First-principles data

r2SCAN on r2SCAN+rVV10 geometries gives a surface O atom (bonded to Si, and to Hf of the adsorbate; 0.3 Å below the adsorbate-free surface's top heavy atom) beside the adsorbed product of the step O-Hf(NEt2)3* + H → O-Hf(NEt2)2* + HNEt2 (earlier: Hf(NEt2)4 binds at O-H and loses NEt2 as HNEt2) on α-cristobalite SiO2(101) surface with 4.9 single silanol groups per nm² (surface coverage 0.61 nm⁻²) (remark: the product may have lower forms) a Bader charge of O (ground state) of -1.49 e and a Bader charge of O (with the core hole, counting its charge) of -0.85 e.